Calculated properties

## aqueous cleavage of the Si-N bond of Si(OH)2-NH in the ring Si(OH)2NH(SiH2NH)2 (a cluster model of silicon nitride) by HF with H3O⁺, 3 further explicit waters, etchant at 1 mol/L, its parts already together, an alternative to the lowest path found, associative path
ωB97M-V/C-PCM//B3LYP-D4 results
remark: this method missed its lab check; rough, as a constrained structure stands in for a saddle; ωB97M-V's Si-N barriers are far below those from measured etch rates
largest free energy barrier at 25 °C measured from the reactants or any preceding minimum: 16.0 kJ/mol

## Si–O bond cleavage in SiF3-OAs(OH)2 (a cluster model of As-doped oxide) by aqueous HF, 3 further explicit waters, etchant at 1 mol/L, associative path
LC-ωPBE-D3(BJ)/SMD//B3LYP-D4 results
remark: this method missed its lab check
largest free energy barrier at 25 °C measured from the reactants or any preceding minimum: 45.4 kJ/mol
log10(k_Eyring/s⁻¹) per bond at 25 °C with 1 mol/L etchant: 4.8